Computed values

HSE06 run on amorphous Al0.25Hf0.125O0.625, Ce dopant on an Al site (Ce_{Al}), site-averaged (remark: this method missed its lab check; a learned potential made the glass) finished: vertical charge transition level above the VBM, charge +1 to 0 = 4.33 eV, unrelaxed charge transition level, energy below E_CBM, +1 → 0 in the +1 geometry = 1.40 eV, vertical charge transition level above the VBM, charge 0 to +1 = 1.57 eV, unrelaxed charge transition level, energy below E_CBM, 0 → +1 in the 0 geometry = 4.16 eV
r2SCAN+rVV10 run on amorphous Zr0.36La0.26Si0.26Hf0.12O1.87 (remark: a learned potential made the glass) finished: clamped-ion relative permittivity = 3.91, static relative permittivity = 18.9